Computed values

MnRuCl$_6$ (C2) by r²SCAN+rVV10 (remark: the magnetic order is undecided) -> largest atomic moment 4.04 μB, magnetisation 0.19 T, size of the spin polarisation at Fermi level 100 %, lead of parallel spins over the best other order 0.0 meV per magnetic atom
Si2O3ClF (Pmn21) by r²SCAN+rVV10 -> calculated band gap of a free layer 6.73 eV
RuIrVO$_6$ (P4$_2$nm) by DFT (r2SCAN) -> energy above competing phases 32 meV/atom, states at Fermi level 0.21 per eV per atom
Li$_4$(PO$_4$)F (Cc) by hybrid DFT (HSE06) -> calculated least direct gap 8.12 eV
K$_2$Fe$_3$O$_6$ (C2/m) by r²SCAN+U -> formation energy -1.62 eV/atom
PbSn$_2$Br$_2$F$_4$ (C2/m) by r²SCAN+rVV10 -> magnetic moment 0.00 μB/atom
(H$_3$O)Sr(HSO$_4$)(SO$_4$) (P-1) by r²SCAN+rVV10 -> formation energy -1.67 eV/atom
Ca$_2$NiH$_6$ (Fm-3m) by DFT (r2SCAN) -> magnetic moment 0.00 μB/atom